Simulation summary

w-GaN:Y with Y at 16.7% of cation sites, (0001) film, +2% biaxial strain, Ga40Y8N48 SQS cell, homogeneous polarization switching via the h-BN-like structure by PBEsol -> spontaneous polarization (half the charge switched along c) 111.3 μC/cm²
w-AlN:Sc with Sc at 41.7% of cation sites, (0001) film, +2% biaxial strain, Al28Sc20N48 SQS cell, homogeneous polarization switching via the h-BN-like structure by PBEsol -> spontaneous polarization (half the charge switched along c) 73.8 μC/cm²
wurtzite-phase ZnO, (0001)-oriented film at +3% epitaxial strain, biaxial, uniform switching through the hexagonal layered (h-BN-type) phase by r²SCAN+rVV10 -> spontaneous polarization (half the charge switched along c) 72.1 μC/cm², mean travel of the anions relative to the cations 1.034 Å, effective charge of an anion over its travel -2.09 e
w-GaN:Sc with Sc at 33.3% of cation sites, (0001) film, +3% biaxial strain, Ga32Sc16N48 SQS cell, homogeneous polarization switching via the h-BN-like structure by LDA -> spontaneous polarization (half the charge switched along c) 99.9 μC/cm²
w-AlN:Sc with Sc at 25% of cation sites, (0001) film, +2% biaxial strain, Al36Sc12N48 SQS cell, homogeneous polarization switching via the h-BN-like structure by r²SCAN+rVV10 -> spontaneous polarization (half the charge switched along c) 103.9 μC/cm², mean travel of the anions relative to the cations 0.962 Å, effective charge of an anion over its travel -3.07 e
wurtzite-phase AlN, (0001)-oriented film at 0% epitaxial strain, biaxial, uniform switching through the hexagonal layered (h-BN-type) phase by PBEsol -> spontaneous polarization (half the charge switched along c) 133.8 μC/cm²
w-Al0.67Sc0.33N:Ga with Ga at 16.7% of cation sites, (0001) film, 0% biaxial strain, Al24Sc16Ga8N48 SQS cell, homogeneous polarization switching via the h-BN-like structure by r2SCAN -> spontaneous polarization (half the charge switched along c) 113.3 μC/cm²
w-AlN:B with B at 8.33% of cation sites, (0001) film, -3% biaxial strain, Al44B4N48 SQS cell, homogeneous polarization switching via the h-BN-like structure by r2SCAN -> spontaneous polarization (half the charge switched along c) 152.8 μC/cm²
Ga-doped wurtzite Zn0.67Mg0.33O with Ga on 12.5% of cation sites and charge-compensating vacancies on 6.25% of cation sites, zero stress, single Zn23Mg16Ga6O48 SQS, homogeneous polarization switching via the nonpolar h-BN-like phase by LDA -> spontaneous polarization (half the charge switched along c) 75.3 μC/cm²
w-AlN:Sc with Sc at 50% of cation sites, zero stress, single Al24Sc24N48 SQS, homogeneous polarization switching via the nonpolar h-BN-like phase by r²SCAN+rVV10 -> spontaneous polarization (half the charge switched along c) 79.3 μC/cm², mean travel of the anions relative to the cations 0.750 Å, effective charge of an anion over its travel -3.15 e
w-Al0.75Sc0.25N:Y with Y at 12.5% of cation sites, zero stress, single Al30Sc12Y6N48 SQS, homogeneous polarization switching via the nonpolar h-BN-like phase by r2SCAN -> spontaneous polarization (half the charge switched along c) 103.9 μC/cm²
wurtzite Al0.75Sc0.25N with substitutional Zn on 18.8% of cations, charge-compensated by N vacancies on 6.25% of the N sublattice, zero stress, single Al27Sc12Zn9N45 SQS, homogeneous polarization switching via the nonpolar h-BN-like phase by r²SCAN+rVV10 -> spontaneous polarization (half the charge switched along c) 98.9 μC/cm², mean travel of the anions relative to the cations 1.033 Å, effective charge of an anion over its travel -2.98 e
w-AlN:Gd with Gd at 16.7% of cation sites, (0001) film, +1% biaxial strain, Al40Gd8N48 SQS cell, homogeneous polarization switching via the h-BN-like structure by PBEsol -> spontaneous polarization (half the charge switched along c) 114.9 μC/cm²
w-AlN:Sc with Sc at 16.7% of cation sites, (0001) film, -2% biaxial strain, Al40Sc8N48 SQS cell, homogeneous polarization switching via the h-BN-like structure by LDA -> spontaneous polarization (half the charge switched along c) 135.7 μC/cm²
w-GaN with mutually compensating cation and nitrogen vacancies (2.08% and 2.08% of the respective sublattices), stress: 0, cell: Ga47N47, polarization switching: homogeneous, path: via layered hexagonal by r2SCAN -> spontaneous polarization (half the charge switched along c) 128.2 μC/cm²
wurtzite AlN with Gd on 41.7% of the cation sites, stress-free, one quasi-random Al28Gd20N48 cell, uniform polarization reversal through the layered hexagonal structure by PBEsol -> spontaneous polarization (half the charge switched along c) 101.2 μC/cm²